- bare GaN(10-10), ordered monolayer of the carboxylic acid C13H23F3O2 (R-COOH → RCOO* + H*, R = 12,12,12-trifluorododecyl, H* on a surface anion), 2.43 molecules per nm², 2 per cell: optB88-vdW on rev-vdW-DF2 geometries (remark: this kind of calculation missed its lab check; such changes were mostly too negative) ΔWF upon coating (vacuum-level offset, band bending not included) -0.54 eV
- β-Ga2O3 in C2/m, Be on Ga's site next to Ti on Ga's site, charge +1, spin 1/2, on the Ga site with 4 O at a mean 1.84 Å and the Ga site with 6 O at a mean 2.00 Å, about Cs symmetry, nucleus: O with 1 Be at 1.92 Å and 2 Ga at 2.10 Å, with the most spin: DFT-HSE06 PAW-sphere p spin population of the atom 0.722 electrons
- orthorhombic Mo2C (molybdenum hemicarbide) in Pbcn, No. 60, ζ-Fe2N-type structure, axes a < c < b, in tension along [001], other stresses relaxed: DFT-r2SCAN (remark: past the first instability in r2SCAN) ΔV/V0 at 15% tensile strain 6.5 %, ΔV/V0 at 17.5% tensile strain 7.5 %, ΔV/V0 at 20% tensile strain 8.4 %, ΔV/V0 at 22.5% tensile strain 9.2 %, ΔV/V0 at 25% tensile strain 10.0 %, ΔV/V0 at 27.5% tensile strain 10.6 %
- AlP in F-43m, interstitial F at the Al core of the 30° Shockley partial, Burgers vector 1/6⟨112⟩, line along ⟨110⟩, glide plane (111), core structure: glide set, with its core atoms paired along the line, one defect per 15.5 Å of line: HSE06 on r2SCAN geometries (remark: the same calculation in r2SCAN missed its lab check in Si; includes the potential of a charged line, which depends on the cell) defect–dislocation binding energy at EF = EV + 1.21 eV, positive for attraction 0.19 eV, defect–dislocation binding energy at EF = EV + 2.28 eV, positive for attraction 0.19 eV